Computed values

1. fivefold site of CrF3(01-12), reaction Cr* + 3 F* + 3 HCl(g) → Cr vacancy + CrCl3(g) + 3 HF(g) at a top Cr atom (originally bonded to 5 F), 1.27 nm² surface cell: rev-vdW-DF2//r2SCAN+rVV10 (remark: r2SCAN+rVV10 missed its lab check on which materials etch; includes a rearrangement of the surface; its electronic state is in doubt) energy change of the overall reaction per etched atom 4.54 eV
2. amorphous-phase ZrF4, reaction Zr* + 4 F* + 3 Ga(NMe2)3(g) → Zr vacancy + ZrF(NMe2)3(g) + 3 GaF(NMe2)2(g) at a top Zr atom (originally bonded to 6 F), 1.39 nm² surface cell: HSE06-D3(BJ)//r2SCAN+rVV10 (remark: r2SCAN+rVV10 missed its lab check on which materials etch; one site of one small amorphous model) energy change of the overall reaction per etched atom 4.04 eV
3. bulk solid phase of Y2O3 (Ia-3), etch reaction 1/2 Y2O3(s) + 3 HCl(g) + THF(g) → YCl3(THF)(g) + 1.5 H2O(g): rev-vdW-DF2//r2SCAN+rVV10 (remark: only r2SCAN+rVV10 has a lab check's verdict) energy change of the overall reaction per etched atom -0.34 eV
4. SrF2(111), reaction Sr* + 2 F* + HBr(g) → Sr vacancy + SrFBr(g) + HF(g) at a top Sr atom (originally bonded to 7 F), 1.29 nm² cell: HSE06-D3(BJ)//r2SCAN+rVV10 (remark: r2SCAN+rVV10 missed its lab check on which materials etch) energy change of the overall reaction per etched atom 6.12 eV
5. MgF2(110) surface, reaction Mg* + 2 F* + 2 Si(CH3)3(OCH3)(g) → Mg vacancy + Mg(OCH3)2(g) + 2 SiF(CH3)3(g) at a top Mg atom (originally bonded to 5 F), 1.58 nm² surface cell: r2SCAN+rVV10 (remark: this method missed its lab check on which materials etch) energy change of the overall reaction per etched atom 6.46 eV
6. CaF2(111) surface, reaction Ca* + 2 F* + SiI4(g) → Ca vacancy + CaFI(g) + SiFI3(g) at a top Ca atom (originally bonded to 7 F), 1.52 nm² surface cell: r2SCAN+rVV10 (remark: this method missed its lab check on which materials etch) energy change of the overall reaction per etched atom 5.60 eV
7. bulk solid phase of ScF3 (Pm-3m), etch reaction ScF3(s) + 3 NH3(g) → Sc(NH2)3(g) + 3 HF(g): RPBE//r2SCAN+rVV10 (remark: only r2SCAN+rVV10 has a lab check's verdict) energy change of the overall reaction per etched atom 6.58 eV
8. bulk solid phase of CuCl (F-43m), etch reaction CuCl(s) + HNMe2(g) → Cu(NMe2)(g) + HCl(g): r2SCAN+rVV10 energy change of the overall reaction per etched atom 4.07 eV
9. GaF3(01-12) with a single extra GaF3 formula unit, reaction Ga* + 3 F* + 2 NH3(g) → GaF3(NH3)2(g) at the added Ga atom (originally bonded to 6 F), 2.01 nm² surface cell: rev-vdW-DF2//r2SCAN+rVV10 (remark: not checked against measurements) energy change of the overall reaction per etched atom -0.26 eV
10. CuCl2(001) surface, reaction Cu* + 2 Cl* + 2 CF3COOH(g) → Cu vacancy + Cu(CF3COO)2(g) + 2 HCl(g) at a top Cu atom (originally bonded to 4 Cl), 1.67 nm² surface cell: rev-vdW-DF2//r2SCAN+rVV10 (remark: r2SCAN+rVV10 missed its lab check on which materials etch; a lower magnetic state may exist; its electronic state is in doubt) energy change of the overall reaction per etched atom 3.22 eV
11. clean (100) surface of MgO, reaction Mg* + 2 HCl(g) + N2H4(g) → Mg vacancy holding 2 H + MgCl2(N2H4)(g) at a top Mg atom (originally bonded to 5 O), 1.41 nm² surface cell: rev-vdW-DF2//r2SCAN+rVV10 (remark: not checked against measurements) energy change of the overall reaction per etched atom -0.23 eV
12. fluorinated α-Al2O3(0001), with 10.2 F per nm², reaction Al* + 3 F* + DME(g) → Al vacancy + AlF3(DME)(g) (DME = 1,2-dimethoxyethane) at a top Al atom (originally bonded to 3 F and 3 O), in a rebuilt form of the surface, 1.37 nm² cell: r2SCAN+rVV10 (remark: not checked against measurements; the surface has many rebuilt forms, and lower ones may exist) energy change of the overall reaction per etched atom 3.03 eV
13. bulk solid phase of FeCl2 (C2/m), etch reaction FeCl2(s) + en(g) → FeCl2(en)(g) (en = ethylenediamine): HSE06-D3(BJ)//r2SCAN+rVV10 (remark: only r2SCAN+rVV10 has a lab check's verdict) energy change of the overall reaction per etched atom 0.19 eV
14. crystalline Ni (Fm-3m), etch reaction Ni(s) + PF3(g) → Ni(PF3)(g): rev-vdW-DF2//r2SCAN+rVV10 (remark: only r2SCAN+rVV10 has a lab check's verdict) energy change of the overall reaction per etched atom 2.79 eV
15. fluorinated (111) facet of bixbyite In2O3 carrying 3.4 F per square nanometre, reaction In* + 3 F* + N2H4(g) → In vacancy + InF3(N2H4)(g) at a top In atom (originally bonded to 3 O and 3 F), 1.78 nm² surface cell: ωB97M-V//r2SCAN+rVV10 (remark: not checked against measurements) energy change of the overall reaction per etched atom 5.11 eV
16. LaCl3(10-10) surface, reaction La* + 3 Cl* + H(Me2amd)(g) → La vacancy + LaCl2(Me2amd)(g) + HCl(g) (Me2amd = N,N'-dimethylacetamidinate) at a top La atom (originally bonded to 8 Cl), 1.96 nm² surface cell: r2SCAN+rVV10 (remark: this method missed its lab check on which materials etch) energy change of the overall reaction per etched atom 5.09 eV
17. (11-20) facet of α-AlF3, reaction Al* + 3 F* + 2 pyridine(g) → Al vacancy + AlF3(py)2(g) (py = pyridine) at a top Al atom (originally bonded to 5 F), 1.39 nm² surface cell: r2SCAN+rVV10 (remark: not checked against measurements) energy change of the overall reaction per etched atom 1.38 eV
18. bulk solid phase of SnF4 (I4/mmm), etch reaction SnF4(s) + 4 HCOOH(g) → Sn(HCOO)4(g) + 4 HF(g): rev-vdW-DF2//r2SCAN+rVV10 (remark: only r2SCAN+rVV10 has a lab check's verdict) energy change of the overall reaction per etched atom 1.09 eV
19. rutile SnO2(110) fluorinated to a coverage of 9.3 F atoms/nm², reaction Sn* + 4 F* + 2 NH3(g) → Sn vacancy + SnF2(NH2)2(g) + 2 HF(g) at a top Sn atom (originally bonded to 5 O and 1 F), 1.29 nm² surface cell: HSE06-D3(BJ)//r2SCAN+rVV10 (remark: r2SCAN+rVV10 missed its lab check on which materials etch; sensitive to the slab's thickness) energy change of the overall reaction per etched atom 6.35 eV
20. CoCl2(10-14) with a single extra CoCl2 formula unit, reaction Co* + 2 Cl* + 2 Hacac(g) → Co(acac)2(g) + 2 HCl(g) at the added Co atom (originally bonded to 4 Cl), 1.49 nm² surface cell: rev-vdW-DF2//r2SCAN+rVV10 (remark: r2SCAN+rVV10 missed its lab check on which materials etch; another spin state is close in energy; its electronic state is in doubt) energy change of the overall reaction per etched atom 0.92 eV
21. bulk solid phase of NiO (Fm-3m), etch reaction NiO(s) + 2 HCl(g) + CO(g) → NiCl2(CO)(g) + H2O(g): rev-vdW-DF2//r2SCAN+rVV10 (remark: only r2SCAN+rVV10 has a lab check's verdict; another spin state is close in energy) energy change of the overall reaction per etched atom -0.35 eV
22. bulk solid phase of ZnCl2 (Pna21), etch reaction ZnCl2(s) + PEt3(g) → ZnCl2(PEt3)(g): ωB97M-V//r2SCAN+rVV10 (remark: only r2SCAN+rVV10 has a lab check's verdict) energy change of the overall reaction per etched atom 0.40 eV
23. β-ZrF4(100) surface, reaction Zr* + 4 F* + 2 Htfac(g) → Zr vacancy + ZrF2(tfac)2(g) + 2 HF(g) (tfac = trifluoroacetylacetonate) at a top Zr atom (originally bonded to 6 F), 1.54 nm² surface cell: HSE06-D3(BJ)//r2SCAN+rVV10 (remark: r2SCAN+rVV10 missed its lab check on which materials etch) energy change of the overall reaction per etched atom 2.73 eV
24. amorphous-phase HfOF2, reaction Hf* + 4 F* + HNMe2(g) → Hf vacancy + HfF3(NMe2)(g) + HF(g) at a top Hf atom (originally bonded to 6 F), 1.39 nm² surface cell: ωB97M-V//r2SCAN+rVV10 (remark: r2SCAN+rVV10 missed its lab check on which materials etch; one site of one small amorphous model) energy change of the overall reaction per etched atom 4.16 eV
25. bulk solid phase of ZnF2 (P42/mnm), etch reaction ZnF2(s) + CH3COOH(g) → ZnF(CH3COO)(g) + HF(g): ωB97M-V//r2SCAN+rVV10 (remark: only r2SCAN+rVV10 has a lab check's verdict) energy change of the overall reaction per etched atom 2.50 eV
26. bare Cu2O(111), reaction Cu* + HCl(g) + 2 pyridine(g) → Cu vacancy holding 1 H + CuCl(py)2(g) (py = pyridine) at a top Cu atom (originally bonded to 1 O), 1.24 nm² cell: rev-vdW-DF2//r2SCAN+rVV10 (remark: not checked against measurements; its electronic state is in doubt) energy change of the overall reaction per etched atom -1.05 eV
27. a-SiO2 with 1.4 free OH/nm², reaction Si* + 4 Hacac(g) → Si vacancy holding 4 H + Si(acac)4(g) at a top Si atom (originally bonded to 4 O), 1.45 nm² surface cell: RPBE//r2SCAN+rVV10 (remark: r2SCAN+rVV10 missed its lab check on which materials etch; a state may be metastable; another Si also takes a fifth neighbour, which the equation doesn't show; one patch of a glass that a learned potential made; the site is in a strained three-membered ring; the surface is metastable, as it has a lower form) energy change of the overall reaction per etched atom 0.97 eV